Simulation summary

fluorinated monoclinic HfO2(-111), with 18.3 F per nm², after adding 3.1 HF per nm², one impact of a neutral 25 eV Ar atom, incident along the normal, aimed at a point 0.1 Å from the highest Hf atom, on a line that passes 0.82 Å from F 1.7 Å above the top and 0.10 Å from Hf at the top, slab at 0 K, depths below the host's highest atom, negative above it
functional: r²SCAN molecular dynamics
remark: one trajectory, not a mean
projectile dNN (t = 53 fs): 2.17 Å
projectile dNN (t = 64.9 fs): 2.57 Å
projectile dNN (t = 76.9 fs): 3.05 Å
projectile dNN (t = 88.9 fs): 3.49 Å

pristine TiN(100), one impact of a neutral 5 eV H atom, incident along the normal, aimed at a point 0.1 Å from the highest Ti atom, on a line that passes 0.10 Å from Ti 0.2 Å below the top and 0.10 Å from N 2.2 Å below the top, slab at 0 K, depths below the host's highest atom, negative above it
functional: r²SCAN molecular dynamics
remark: one trajectory, not a mean; leaves out the loss to the electrons, which may be larger
projectile dNN (t = 0.3 fs): 2.84 Å
projectile dNN (t = 2.1 fs): 2.20 Å
projectile dNN (t = 3.9 fs): 1.57 Å
projectile dNN (t = 6.1 fs): 1.03 Å
projectile dNN (t = 7.1 fs): 1.14 Å
projectile dNN (t = 9.2 fs): 1.81 Å

alpha-cristobalite SiO2 (101) (chlorine coverage: 4.9 atoms/nm²), one impact of a neutral 25 eV Ar atom, incident along the normal, aimed at a point 0.1 Å from the highest Si atom, on a line that passes 0.79 Å from Cl 1.9 Å above the top and 0.10 Å from Si at the top, slab at 0 K, depths below the host's highest atom, negative above it
functional: r²SCAN molecular dynamics
remark: one trajectory, not a mean
projectile dNN (t = 40.1 fs): 2.69 Å
projectile dNN (t = 51 fs): 2.41 Å
projectile dNN (t = 74.7 fs): 2.79 Å
projectile dNN (t = 131 fs): 2.79 Å
projectile dNN (t = 242 fs): 3.76 Å
projectile dNN (t = 315.5 fs): 4.04 Å

Si(100)-(2×1):Br with one Br per dimer Si atom, one impact of a neutral 50 eV Ar atom, incident along the normal, aimed at a point 0.1 Å from the highest Si atom, on a line that passes 0.77 Å from Br 2.1 Å above the top and 0.10 Å from Si at the top, slab at 0 K, depths below the host's highest atom, negative above it
functional: r²SCAN molecular dynamics
remark: one trajectory, not a mean
projectile dNN (t = 0.8 fs): 3.85 Å
projectile dNN (t = 5 fs): 3.22 Å
projectile dNN (t = 9.2 fs): 2.60 Å
projectile dNN (t = 13.5 fs): 2.00 Å
projectile dNN (t = 18.2 fs): 1.51 Å
projectile dNN (t = 20.7 fs): 1.45 Å